{"compound": "Mo2Se3Te", "system": "neutral V_Te in a sheet, 36-atom cell", "method": "PBEsol", "remark": "doubtful", "CBM depth below vacuum [eV]": 4.45}
{"compound": "AsAuSr", "space_group": "No. 109", "system": "(110) facet, 6.2 Å film", "method": "r2SCAN", "CBM depth below vacuum [eV]": 3.04}